Calculated properties

| formula | space group | functional | result |
|---|---|---|---|
| monoclinic intermetallic La<sub>2</sub>Zn<sub>3</sub>In<sub>2</sub> | C2/m | r2SCAN | resistivity–mean free path product along the worst axis 22.1 ×10⁻¹⁶ Ω m² |
| tetragonal intermetallic YScZn<sub>2</sub> | P4/mmm | r2SCAN | resistivity–mean free path product along the worst axis 12.7 ×10⁻¹⁶ Ω m² |
| Rh3InPbS2 | R-3m | r2SCAN | resistivity–mean free path product along the worst axis 112 ×10⁻¹⁶ Ω m² |
| orthorhombic intermetallic Ca<sub>2</sub>AgAu | Amm2 | r2SCAN | resistivity–mean free path product along the worst axis 18.7 ×10⁻¹⁶ Ω m² |
| BaCa2Ga2 | C2/m | r2SCAN | resistivity–mean free path product along the worst axis 44.9 ×10⁻¹⁶ Ω m²; current spin polarisation P 9 % |
| orthorhombic lanthanum copper germanide (La<sub>2</sub>Cu<sub>5</sub>Ge<sub>3</sub>) | Ibam | r2SCAN | resistivity–mean free path product along the worst axis 21.9 ×10⁻¹⁶ Ω m² |
| tetragonal scandium titanium tin carbide (Sc<sub>2</sub>TiSnC) | P4/mmm | r2SCAN | resistivity–mean free path product along the worst axis 26.4 ×10⁻¹⁶ Ω m² |
| tetragonal intermetallic PdPt<sub>4</sub>Ag<sub>4</sub> | I4/mmm | r2SCAN | resistivity–mean free path product along the worst axis 10.9 ×10⁻¹⁶ Ω m² |
| orthorhombic strontium calcium silicide (SrCaSi<sub>3</sub>) | Cmcm | r2SCAN | resistivity–mean free path product along the worst axis 74.0 ×10⁻¹⁶ Ω m² |
| ZrIr5 | Cmmm | r2SCAN | resistivity–mean free path product along the worst axis 14.7 ×10⁻¹⁶ Ω m² |
| tetragonal intermetallic Ti<sub>9</sub>ZnGa<sub>2</sub> | P4/mmm | r2SCAN | resistivity–mean free path product along the worst axis 17.9 ×10⁻¹⁶ Ω m² |
| hexagonal Sc<sub>3</sub>Ru<sub>3</sub>Ge<sub>2</sub>As | P-62m | r2SCAN | resistivity–mean free path product along the worst axis 195 ×10⁻¹⁶ Ω m² |
| trigonal NiMnSbO<sub>6</sub> | P-31c | r²SCAN+U | resistivity–mean free path product along the worst axis 43.3 ×10⁻¹⁶ Ω m²; current spin polarisation P 100 % |
| epsilon-HfH<sub>2</sub> | I4/mmm | r2SCAN | resistivity–mean free path product along the worst axis 18.7 ×10⁻¹⁶ Ω m² |
| tetragonal intermetallic FePd<sub>14</sub>Al | P4/mmm | r2SCAN | resistivity–mean free path product along the worst axis 10.9 ×10⁻¹⁶ Ω m²; current spin polarisation P 19 % |
| orthorhombic intermetallic BaMgPtZn<sub>2</sub> | Imm2 | r2SCAN | resistivity–mean free path product along the worst axis 22.5 ×10⁻¹⁶ Ω m² |